| Crystal | Symmetry | Case | Functional | Result |
|---|---|---|---|---|
| tetragonal MnCo2Pd | P4mm, tetragonal | - | r2SCAN meta-GGA | net magnetic moment 1.95 μB/atom |
| trigonal Ag2CuSn | P3m1, trigonal | under 10 GPa pressure | r2SCAN meta-GGA | mean Fermi velocity 9.862 10⁵ m/s |
| monoclinic CrMn2Se3 | C2/m, monoclinic | - | MACE-MPA-0 (machine-learned potential) | formation energy -0.37 eV/atom |
| Mg3SbBi | P3m1 | -0.8% biaxial strain in the (0001) plane | DFT (PBEsol) | energy relative to the unstrained cell 1.013 meV/atom; mean in-plane stress, positive in tension -0.775 GPa |